DFT results

At the r²SCAN level, AlCuNiZr (F4̄3m, cubic) shows an elastic modulus c11 of 210 GPa, an elastic modulus c12 of 125 GPa and an elastic modulus c44 of 66.8 GPa.

According to r²SCAN, RhPt3Al2 (Pmc21) has a modulus of rigidity (G) of 75.1 GPa, an E-modulus of 203 GPa, a negative ratio of transverse to axial strain of 0.35, a density ρ of 14.4 g/cm^3, a B of 226 GPa and a universal anisotropy factor A_U of 0.08.